Calculated properties

At the HLE17 level, V2Bi5O12 (No. 12) (antiferromagnetic order between adjacent (110) planes) shows a maximum spin magnetic moment on a single atom of 1.085 μB.